{"compound": "orthorhombic gallium aluminum antimonide (Ga2AlSb3)", "space_group": "Imm2", "method": "PBE+D3(BJ)", "remark": "without LO-TO splitting", "top zone-centre optical mode [cm-1]": 318}
{"compound": "Sc5InN6", "space_group": "C2/m", "method": "PET-MAD-S 1.6+D3(BJ) (machine-learned potential)", "remark": "without LO-TO splitting", "top zone-centre optical mode [cm-1]": 665}